Computed values

formula	space group	theory	density of states within about 0.2 eV of the Fermi energy [states/eV per atom]	spin polarization near the Fermi level [%]	maximum atom-resolved spin moment [μ_B]
rhombohedral Ru<sub>3</sub>Ir<sub>2</sub>Co<sub>2</sub>	R-3m	DFT-LDA	1.264	-10.02	1.272